Computed values

tetragonal Ga₄Sb₃As (I4̄2m)
functional: DFT-r2SCAN
band gap's slope at 300 K (by thermal expansion): -0.13 meV/K
band gap's zero point shift (by thermal expansion): -24 meV
band gap's shift at 300 K (by thermal expansion): -47 meV

tetragonal BaZnPF (P4/nmm)
functional: DFT-r2SCAN
highest polar longitudinal frequency: 366 cm-1